First-principles data

With PET-MAD-S 1.6 (machine-learned potential), we obtain for rhombohedral Ta₂Mo₂C₃ in R3m an E_f of -0.4 eV per atom.
Calculations on tetragonal Sr₂AuSb in P4/mmm with PET-OMat-S (machine-learned potential) yield an elastic stiffness coefficient c44 of 17.46 GPa, a ν_VRH of 0.264, a longitudinal sound velocity v_l (polycrystalline) of 3.080 km/s, a transverse acoustic velocity v_T in polycrystalline form of 1.745 km/s and an elastic Debye temperature θ_D of 183.6 K.